Simulation summary

A (11-20) slab of vanadium rhodium carbide (V2RhC) (R3m) (slab thickness = 8.5 Å) was studied in DFT (PBEsol), where its E_vac − EF equals 4.17 eV.